crystal & system & method & remark & O K-edge absorption onset at a cross section of 0.25 Mb [eV] & O K-edge XAS centroid (528–548 eV) [eV] & photon energy of the 1st of 3 absorption maxima at the oxygen K edge [eV] & photon energy of O K-edge absorption peak 2 of 3 [eV] & O K-edge XANES peak position (peak 3 of 3) [eV] \\
\hline
amorphous-phase InGaZnO4 & O atom (neighbours Ga at 1.89 Å (which has 5 O), In at 2.07 Å (6 O), In at 2.28 Å (6 O), In at 2.52 Å (6 O)), pristine structure from quench run 1, 1 eV line broadening, absolute energy scale set by the measured peak of ZnO & r²SCAN with half a core hole & such values missed their lab check; a learned potential made the glass & 531.57 & 538.72 & 533.6 & 537.2 & 541.2 \\